Computed values

compound  system  theory  remark  log10(k∞,max/s⁻¹) at 200 °C  log10(k∞,max/s⁻¹) at 300 °C  log10(k∞,max/s⁻¹) at 400 °C
gas-phase reaction La(nacnac)3 → La(nacnac)2 + nacnac  nacnac: N,N'-dimethyl-2,4-pentanediiminato  a collision-limit estimate on ωB97M(2)//PBE0-D3(BJ)  not checked against measurements; the functionals disagree widely  -29.1  -20.3  -14.2
gas-phase reaction [AgEt]2 → 2 AgEt  -  a collision-limit estimate on ωB97M(2)//PBE0-D3(BJ)  not checked against measurements  8.3  9.9  11.1